AgIn3P2Se2 (P-4m2) / r2SCAN+rVV10 with HSE06 band edges / p-type doping limit above the VBM 0.45 eV / E_C − E_F at the n-type dopability limit -0.07 eV
rhombohedral Zr₂VMo₃(0001) surface (R3̄m, #166), Zr-terminated, with V beneath and, on the other side, terminated by 3 Mo, with Zr beneath / DFT-r2SCAN / average surface energy of the two slab faces 2.80 J/m^2 / mean direction-averaged surface stress (tensile positive) 2.1 N/m
monoclinic KCu₄AsS₄ (P2₁, #4), Ge_As / r2SCAN with HSE06 band edges (remark: further charges may be stable) / number of unpaired spins in charge state 0 1 / number of unpaired spins in charge state -1 0.00
Heusler Co₂MnSn, v_Co×, Co-rich conditions / DFT-r2SCAN / defect formation energy 0.52 eV
monoclinic Ag₂Ti₄O₉ (C2/m, #12), C_O, Wyckoff position 4i (0.48, 0, 0.14) / r2SCAN with HSE06 band edges / ε(2+/4+) − E_v 1.36 eV / E_c − ε(2+/4+) 1.82 eV / ε(2−/−) − E_v 2.04 eV / E_c − ε(2−/−) 1.13 eV
monoclinic K₃GdAs₂S₈(010) surface (C2/c, #15), terminated by a half-occupied layer of K, with KS₂ beneath, from the bulk band edges / DFT-HSE06 / EA 2.45 eV
monoclinic HfZr₅C₆(101̄) surface (C2/m, #12), HfZr₅C₆-terminated, with HfZr₅C₆ beneath / DFT-r2SCAN / isotropic part of the surface stress tensor (positive for tension) 2.9 N/m
rhombohedral Mn₅Al₈, v_Al×, under Al-rich growth conditions, 3a site at x = 0, y = 0, z = 0.54 / DFT-r2SCAN / formation energy without structural relaxation 1.02 eV / variation of the total magnetic moment 1 Bohr magnetons
MgSnAsP (I212121), Mg vacancy / DFT-HSE06 / ε(+/2+) − E_v 0.46 eV / E_c − ε(+/2+) 1.25 eV / ε(0/+) − E_v 0.67 eV / E_c − ε(0/+) 1.05 eV / ε(2−/0) − E_v 0.86 eV / E_c − ε(2−/0) 0.85 eV
rhombohedral HfNi₃(0001) surface (R3̄m, #166), Hf-terminated, with 3 Ni beneath / DFT-r2SCAN / outward relaxation of surface Hf atoms relative to the slab center -0.06 Å
MgZn3S4 (P-43m), (100) surface, ending in half a plane of Zn over 2 S, from the bulk band edges / DFT-HSE06 / EA 2.93 eV
orthorhombic CuScHfS₄ (Imma, #74), v_S, Wyckoff position 8i (0.24, 0.25, 0.01) / DD-RSH-CAM (remark: further charges may be stable) / ε(+/2+) − E_v 1.17 eV / E_c − ε(+/2+) 0.03 eV / ε(0/+) − E_v 1.20 eV / E_c − ε(0/+) 0.00 eV
cubic MgHg₃Te₄ (P4̄3m, #215), La_Hg / DFT-HSE06 / ε(0/+) − E_v 0.77 eV / E_c − ε(0/+) 0.00 eV
Bi2O2Te0.375Se0.625 (I4/mmm), random alloy / DFT-HSE06 / calculated band-gap bowing -0.19 eV
Te₁₋ₓSₓ (x = 0.253) (P3₁21, #152), random solid solution / DFT-HSE06 / calculated bandgap energy 0.66 eV
monoclinic Ta₁₂MoO₃₃ (C2, #5), v_O×, Wyckoff position 2b (0, -0.0, 0.5), in the O-rich limit / DFT-r2SCAN / defect formation energy 4.99 eV
cubic ReAl₁₂(211) surface (Im3̄, #204), terminated by 2 Al, with Al beneath / DFT-r2SCAN / E_vac − E_F 4.18 eV
4H-SiC, nearest-neighbor Ga_Si–v_C pair / DFT-r2SCAN / binding energy E_b (Ga_Si′ + v_C•• → (Ga_Si-v_C)•, positive means attraction) 1.86 eV / binding energy E_b (Ga_Si′ + v_C• → (Ga_Si-v_C)×, positive means attraction) 1.43 eV / binding energy E_b (Ga_Si′ + v_C× → (Ga_Si-v_C)′, positive means attraction) 0.76 eV
cubic FeN(331) surface (F4̄3m, #216), terminated by a half-occupied layer of Fe, with a half-occupied layer of N and Fe beneath / DFT-r2SCAN / E_vac − E_F 4.18 eV
monoclinic InGaZnO₄ (P2/m, #10), nearest-neighbor F_O–Sn_In pair, modeled as an ordered alloy / DFT-HSE06 / binding energy E_b (F_O• + Sn_In• → (F_O-Sn_In)••, positive means attraction) -0.55 eV
monoclinic Fe₃Al₂B₂(001) surface (P2/m, #10), Al-terminated, with Fe beneath / DFT-r2SCAN / γ_surf 2.23 J/m^2
α-quartz GeO2 (P3121), Si on Ge's site next to a vacancy of Ge / DFT-r2SCAN (remark: Si_Ge–v_Ge(0) has rearranged away from the named sites; the host may rearrange around Si_Ge–v_Ge(0); Si_Ge–v_Ge can rearrange into a lower defect) / metastable ε(−/0) − E_v 2.94 eV
La(RhₓCo₁₋ₓ)₂Ge₂ (x = 0.25) (I4/mmm, #139), random solid solution / DFT-r2SCAN / mixing enthalpy 1.6 meV per atom / interaction parameter Ω 0.021 eV per shared site / density 7.94 g/cm3 / V/V_Vegard − 1 0.4 %
HfO2 (Pca21), Ti on Hf's site next to a vacancy of Hf / PBE0 (remark: Ti_Hf–v_Hf(-4) may not be converged; Ti_Hf–v_Hf can rearrange into a lower defect; v_Hf(-4) may not be converged; v_Hf can rearrange into a lower defect) / binding energy E_b (Ti_Hf× + v_Hf′′′′ → (Ti_Hf-v_Hf)′′′′, positive means attraction) 0.55 eV
tetragonal LaAgTiO₄(001) surface (P4/nmm, #129), Ag-terminated, with O beneath / DFT-r2SCAN / outward relaxation of surface Ag atoms relative to the slab center -0.12 Å
tetragonal ScMnRh₂(111) surface (P4/mmm, #123), ScMnRh₂-terminated, with ScMnRh₂ beneath / DFT-r2SCAN / isotropic part of the surface stress tensor (positive for tension) 1.5 N/m
tetragonal SrCuTeF (P4/nmm, #129), v_Te / r2SCAN with HSE06 band edges (remark: further charges may be stable) / ε(0/2+) − E_v 0.34 eV / E_c − ε(0/2+) 2.20 eV / ε(−/0) − E_v 1.82 eV / E_c − ε(−/0) 0.72 eV / ε(2−/−) − E_v 1.97 eV / E_c − ε(2−/−) 0.58 eV
ZrRhBi (F-43m), (100) surface, ending in half a plane of Rh over ZrBi, from the bulk band edges / DFT-HSE06 / EA 2.90 eV
ThCl4 (I41/amd), interstitial Cl / DFT-HSE06 / ε(−/+) − E_v 1.13 eV / E_c − ε(−/+) 4.19 eV
double perovskite Ba₂CaTeO₆(100) surface, CaTeO₄-terminated, with O beneath, from the bulk band edges / DFT-r2SCAN / EA 1.44 eV
tetragonal Sr₂CaBN₃(100) surface (P4/mmm, #123), terminated by a half-occupied layer of Sr₂N, with CaBN₂ beneath, from the bulk band edges / DFT-r2SCAN (remark: The ionisation energy lies outside the usual range, so it may be wrong) / EA 0.14 eV
rhombohedral Ca₄Ag₃Bi(0001) surface (R3̄m, #166), terminated by a half-occupied layer of Ag, with Ca beneath / DFT-r2SCAN / average surface energy of the two slab faces 0.66 J/m^2 / mean direction-averaged surface stress (tensile positive) 0.8 N/m